{"formula": "α-quartz SiO2", "sg": "P3221", "case": "vacancy of Si, charge -3, spin 1/2, about C1 symmetry, nucleus: Si with 4 O at 1.61 to 1.62 Å, part of the defect, 3.88 Å from the atom with the most spin", "xc": "DFT-HSE06", "remark": "HSE06, which gave the structure, may spread the hole too far; the isotropic part lacks core polarization", "principal ²⁹Si hyperfine value (smallest in size) [MHz]": 0.21, "principal ²⁹Si hyperfine value (middle in size) [MHz]": 0.29, "principal ²⁹Si hyperfine value (largest in size) [MHz]": -0.42}
{"formula": "Si", "case": "Ga(Si)-Ga(Si), charge -1, spin 1/2, about D3d symmetry, nucleus: Si with 4 Si at 2.35 to 2.36 Å, 7.61 Å from the atom with the most spin, mean of 6 alike", "xc": "DFT-HSE06", "remark": "the isotropic part lacks core polarization", "principal ²⁹Si hyperfine value (smallest in size) [MHz]": -1.59, "principal ²⁹Si hyperfine value (middle in size) [MHz]": -1.66, "principal ²⁹Si hyperfine value (largest in size) [MHz]": -4.30}
{"formula": "4H-SiC", "sg": "P63mc", "case": "vacancy of C next to a vacancy of Si, 4H polytype, charge -3, spin 1/2, on the hexagonal site of C and the quasi-cubic site of Si, about Cs symmetry, nucleus: Si with 4 C at 1.87 to 1.90 Å, 6.2 Å from the atom with the most spin, mean of 2 alike", "xc": "DFT-HSE06", "remark": "the isotropic part lacks core polarization", "principal ²⁹Si hyperfine value (smallest in size) [MHz]": -15.5, "principal ²⁹Si hyperfine value (middle in size) [MHz]": -15.9, "principal ²⁹Si hyperfine value (largest in size) [MHz]": -19.4}
{"formula": "β-Si3N4", "case": "Mg(Si)-V(N), charge 0, spin 1/2, on the N site with 3 Si at a mean 1.73 Å, about Cs symmetry, nucleus: Si with 3 N at 1.69 Å, 3.42 Å from the atom with the most spin", "xc": "DFT-HSE06", "remark": "this charge is never the stable one; the isotropic part lacks core polarization", "principal ²⁹Si hyperfine value (smallest in size) [MHz]": -108, "principal ²⁹Si hyperfine value (middle in size) [MHz]": -108, "principal ²⁹Si hyperfine value (largest in size) [MHz]": -164}